Computed values

[RPBE + Boltzmann transport] Ni2ZnGe (#225) (remark: the same calculation in r2SCAN missed its lab check): phonon-limited resistivity at 295 K = 31.2 μΩ cm, phonon-limited resistivity at 373 K = 39.4 μΩ cm